Computed values

| Formula | Symmetry | System | Theory | Remark | Result |
|---|---|---|---|---|---|
| BaAuNiSn2 | - | thin (100)-oriented layer, thickness t ≈ 9 Å (ordered-cell indices) | GGA-PBEsol | - | vacuum work function 3.7 eV |
| Mg2RuSn | P63/mmc | - | OFR2 | doubtful: the average over energy may be far from the value at the Fermi level itself, and can even change the other way | DOS within ~0.4 eV of EF 0.605 states/eV per atom |